Computed values

r2SCAN run on Ho in R-3m finished: Ho–Ho nearest-neighbor distance = 3.51 Å
r2SCAN run on trigonal Y₂BaS₃ in P-3m1, #164 finished: d_NN(Y–S) = 2.78 Å, d_NN(Ba–S) = 3.13 Å
r2SCAN run on LaGe in Pnma finished: Ge–Ge nearest-neighbor distance = 2.68 Å, d_NN(La–Ge) = 3.18 Å
r2SCAN run on orthorhombic AuV₁₂Ge₃ in Pmmm, #47 finished: V–V nearest-neighbor distance = 2.34 Å, d_NN(V–Ge) = 2.63 Å, d_NN(V–Au) = 2.67 Å
r2SCAN run on ScAgAu4 in C2/m finished: d_NN(Ag–Au) = 2.87 Å, Au–Au nearest-neighbor distance = 2.87 Å, d_NN(Sc–Au) = 2.87 Å
r2SCAN run on tetragonal BiPdNb in I4/mmm, #139 finished: d_NN(Nb–Pd) = 2.84 Å, d_NN(Pd–Bi) = 2.93 Å
r2SCAN run on orthorhombic AlCuPd₂Mg₂Y₃ in Amm2, #38 finished: d_NN(Cu–Al) = 2.53 Å, d_NN(Mg–Cu) = 2.71 Å, d_NN(Pd–Al) = 2.84 Å, d_NN(Y–Pd) = 2.93 Å
r2SCAN run on orthorhombic Mo₆NbTa in Amm2, #38 finished: Mo–Mo nearest-neighbor distance = 2.74 Å, d_NN(Nb–Mo) = 2.75 Å, d_NN(Ta–Mo) = 2.75 Å
r²SCAN+U+rVV10 run on rhombohedral CrNa₂KBr₆ in R3, #146 finished: d_NN(Cr–Br) = 2.53 Å, d_NN(Na–Br) = 2.85 Å, d_NN(K–Br) = 3.11 Å
r²SCAN+rVV10 run on monoclinic La₄GeTeSe₂ in P2/m, #10 finished: d_NN(La–Se) = 3.04 Å, d_NN(La–Ge) = 3.05 Å, d_NN(La–Te) = 3.19 Å
r²SCAN+U run on monoclinic CoCa₂F₆ in P2₁/c, #14 finished: d_NN(Co–F) = 1.99 Å, d_NN(Ca–F) = 2.26 Å
r²SCAN+rVV10 run on tetragonal GaNaTe₂ in I4/mcm, #140 finished: d_NN(Ga–Te) = 2.65 Å, Na–Na nearest-neighbor distance = 3.41 Å